* Si(100)-(2×1), with one H on each dimer atom, band of the antisymmetric C-H stretch of CH3 bonded to N (the higher in wavenumber of 2 such; one mode per cell) at the reacting site after the step Si-H* + Hf(NEtMe)4 → Si-Hf(NEtMe)3* + HNEtMe, 1.2 nm² cell: PBEsol (remark: not checked against measurements; the product may have lower forms; rough, from few k-points) in-plane infrared intensity I_x + I_y per cell 20 km/mol
* a-SiO2 (4.1 OH/nm²), band of the antisymmetric C-H stretch of CH2 bonded to C and N (2 modes per cell) at the reacting site before the step O-H* + O-Hf(NEtMe)3* → (O)2Hf(NEtMe)2* + HNEtMe (earlier: Hf(NEtMe)4 binds at O-H and loses NEtMe as HNEtMe), 1.5 nm² cell: PBEsol (remark: not checked against measurements; one small patch, and a learned potential made the glass) IR intensity per cell with the field normal to the surface 9.3 km/mol